Computed values

Within harmonic transition-state theory on RPBE//rev-vdW-DF2, the reaction MoCp(CO)2(NO)* → MoCp(CO)2* + NO* on Mo(321) precovered with 10.8 NH per nm² (1.67 nm² cell) (remark: the barrier may be far too high, as the path may not begin at the reactant's lowest pose; only an estimate, as no saddle converged; may be too fast, as any rise to the separated fragments isn't counted) is found to have a log10 of the unblocked reaction probability per gas-surface encounter at 300 °C (no blocking by the layer) of -30.6.
Within harmonic transition-state theory on optB88-vdW//rev-vdW-DF2, the reaction Ni(iPr-dad)2* → Ni(CH3CH(CH3)NCHCHNC(CH3)CH3)(iPr-dad)* + H* on Ni/Si-terminated NiSi(111) precovered with 3.9 Cl per nm² (1.54 nm² cell, iPr-dad: 1,4-diisopropyl-1,4-diazabutadiene) (remark: the same calculation in rev-vdW-DF2 missed its lab check on clean surfaces' barriers; the layer rearranges into a higher form than its reference, and a lower one may exist; the search may have missed a lower arrangement of the layer; any barrier to entering the layer is left out; may be too fast, as any rise to the separated fragments isn't counted) is found to have a log10 of the unblocked reaction probability per gas-surface encounter at 300 °C (no blocking by the layer) of 0.0.
the reaction Ir(C2H4)2(acac)* → Ir(CH3C(O)CC(CH3)O)(C2H4)2* + H* on Ir(211) precovered with 6.6 CH3 per nm² (1.82 nm² cell, acac: acetylacetonate) was studied in harmonic transition-state theory on RPBE//rev-vdW-DF2 (remark: the barrier may be far too high, as the path may not begin at the reactant's lowest pose; DFT didn't follow the whole path; may be too fast, as any rise to the separated fragments isn't counted), where its log10 of the unblocked reaction probability per gas-surface encounter at 300 °C (no blocking by the layer) equals -45.6.
Within harmonic transition-state theory on optB88-vdW//rev-vdW-DF2, the reaction RhCp(CO)2* → RhCp(CO)* + CO* on Rh(211) precovered with 1.7 (Cp) per nm² (1.78 nm² cell) (remark: the same calculation in rev-vdW-DF2 missed its lab check on clean surfaces' barriers; the layer rearranges into a higher form than its reference, and a lower one may exist; the search may have missed a lower arrangement of the layer; may be too fast, as any rise to the separated fragments isn't counted) is found to have a log10 of the unblocked reaction probability per gas-surface encounter at 300 °C (no blocking by the layer) of 0.0.
the Al(CH3)3* → Al(CH3)2* + CH3* step on a mixed Al/Ir-terminated IrAl(110) slab carrying 7.8 co-adsorbed CH3 per nm² beforehand (1.02 nm² of surface per periodic cell) was studied in harmonic transition-state theory on r²SCAN+rVV10//rev-vdW-DF2 (remark: the same calculation in rev-vdW-DF2 missed its lab check on clean surfaces' barriers; the surface itself rearranges; the layer rearranges into a higher form than its reference, and a lower one may exist; getting through the layer probably has a higher barrier; no saddle was found on the path), where its log10 of the unblocked reaction probability per gas-surface encounter at 300 °C (no blocking by the layer) equals -16.3.
Within harmonic transition-state theory on optB88-vdW//rev-vdW-DF2, the reaction Al(CH3CH(CH2)CH3)3* → Al(CH3CH(CH2)CH3)2* + CH3CH(CH2)CH3* on Al-terminated RuAl(100) precovered with 1.2 dmbd per nm² (1.61 nm² cell, dmbd: 2,3-dimethylbutadiene) (remark: the same calculation in rev-vdW-DF2 missed its lab check on clean surfaces' barriers; any barrier to entering the layer is left out; may be too fast, as any rise to the separated fragments isn't counted) is found to have a log10 of the unblocked reaction probability per gas-surface encounter at 300 °C (no blocking by the layer) of -6.9.
the reaction Ni(iPr-amd)2* → Ni(iPr-amd)* + iPr-amd* on Al/Ni-terminated NiAl(110) precovered with 8.5 H per nm² (1.64 nm² cell, iPr-amd: N,N'-diisopropylacetamidinate) was studied in harmonic transition-state theory on optB88-vdW//rev-vdW-DF2 (remark: the same calculation in rev-vdW-DF2 missed its lab check on clean surfaces' barriers; the barrier may be far too high, as the path may not begin at the reactant's lowest pose; the surface itself rearranges; any barrier to entering the layer is left out; DFT didn't follow the whole path; may be too fast, as any rise to the separated fragments isn't counted), where its log10 of the unblocked reaction probability per gas-surface encounter at 300 °C (no blocking by the layer) equals 0.0.
the reaction chd* → cyclo[CH2CHCHCHCHCH]* + H* on Ru(0001) precovered with 11.8 F per nm² (1.02 nm² cell, chd: 1,3-cyclohexadiene) was studied in harmonic transition-state theory on rev-vdW-DF2 (remark: this method missed its lab check on clean surfaces' barriers; the barrier may be too low, as DFT didn't follow the whole path; any barrier to entering the layer is left out; may be too fast, as any rise to the separated fragments isn't counted), where its log10 of the unblocked reaction probability per gas-surface encounter at 300 °C (no blocking by the layer) equals -0.1.
SiH3Cl* dissociation into SiH3* and Cl* on Si-terminated TaSi2(10-12) with 6.5 preadsorbed I atoms per nm² (1.53 nm² of surface per periodic cell) was studied in harmonic transition-state theory on optB88-vdW//rev-vdW-DF2 (remark: the same calculation in rev-vdW-DF2 missed its lab check on clean surfaces' barriers; the barrier may be far too high, as the path may not begin at the reactant's lowest pose; the surface itself rearranges; the search may have missed a lower arrangement of the layer), where its log10 of the unblocked reaction probability per gas-surface encounter at 300 °C (no blocking by the layer) equals -18.3.
the reaction Sc(MeCp)3* → Sc(MeCp)2* + (MeCp)* on Al/Sc-terminated Al3Sc(111) precovered with 6.9 H per nm² (2.03 nm² of surface per periodic cell) was studied in harmonic transition-state theory on optB88-vdW//rev-vdW-DF2 (remark: the same calculation in rev-vdW-DF2 missed its lab check on clean surfaces' barriers; the barrier may be too high, as the path starts above the reactants' lowest state; the surface itself rearranges; the search may have missed a lower arrangement of the layer; any barrier to entering the layer is left out; no saddle was found on the path; may be too fast, as any rise to the separated fragments isn't counted), where its log10 of the unblocked reaction probability per gas-surface encounter at 300 °C (no blocking by the layer) equals 0.0.
the elementary step Si3H8* → SiH3SiH2* + SiH3* on the Si-terminated C54-TiSi2(111) slab bearing 3.7 N(CH3)2 species per nm² (1.36 nm² of surface per periodic cell) was studied in harmonic transition-state theory on rev-vdW-DF2 (remark: this method missed its lab check on clean surfaces' barriers; the layer rearranges into a higher form than its reference, and a lower one may exist; a lower path, on which other bonds change too, may exist; any barrier to entering the layer is left out), where its log10 of the unblocked reaction probability per gas-surface encounter at 300 °C (no blocking by the layer) equals -14.6.
SiCl4* dissociation to SiCl3* + Cl* on the Ru/Si termination of CsCl-type RuSi(110), F-precovered at 12.3 nm⁻² (0.97 nm² of surface per periodic cell) was studied in harmonic transition-state theory on rev-vdW-DF2 (remark: this method missed its lab check on clean surfaces' barriers; the layer has a lower arrangement that the search missed; the surface itself rearranges; counts from the reactant's rearranged layer; the top may be too high, as its layer is in a higher form than the reactant's; may include a further rebuilding of the surface; only an estimate, as no saddle converged; DFT didn't follow the whole path), where its log10 of the unblocked reaction probability per gas-surface encounter at 300 °C (no blocking by the layer) equals -31.5.
the elementary step Ni(CH2CHCH2)2(ads) → Ni(CH2CHCH2)(CH2CHCH)(ads) + H(ads) on Ni-terminated δ-Ni2Si(100) (cell axes b < a < c) at Ni precoverage of 22.9 nm⁻² (1.05 nm² of surface per periodic cell) was studied in harmonic transition-state theory on RPBE//rev-vdW-DF2 (remark: the program warned about an electronic state; may be too fast, as any rise to the separated fragments isn't counted), where its log10 of the reactive sticking coefficient at 300 °C equals 0.0.
Within harmonic transition-state theory on RPBE//rev-vdW-DF2, the reaction SiH2I2* → SiH2I* + I* on Si-terminated NbSi2(10-12) precovered with 3.9 N(CH3)2 per nm² (1.53 nm² cell) (remark: the layer rearranges into a higher form than its reference, and a lower one may exist; any barrier to entering the layer is left out; only an estimate, as no saddle converged) is found to have a log10 of the unblocked reaction probability per gas-surface encounter at 300 °C (no blocking by the layer) of -27.1.
the reaction AlH3(N(CH3)3)* → AlH2(N(CH3)3)* + H* on Al-terminated Al3Ti(110) precovered with 17.9 Ti per nm² (1.4 nm² of surface per periodic cell) was studied in harmonic transition-state theory on rev-vdW-DF2 (remark: this method missed its lab check on clean surfaces' barriers; the surface itself rearranges; the program warned about an electronic state; may be too fast, as any rise to the separated fragments isn't counted), where its log10 of the reactive sticking coefficient at 300 °C equals 0.0.
the dissociation of adsorbed SiH2I2 into adsorbed SiHI2 and adsorbed H on the Si-terminated (011) surface of PtSi (b < a < c setting) precovered with 15.8 Si per nm² (1.58 nm² of surface per periodic cell) was studied in harmonic transition-state theory on RPBE//rev-vdW-DF2 (remark: the search may have missed a lower arrangement of the layer), where its log10 of the reactive sticking coefficient at 300 °C equals -11.2.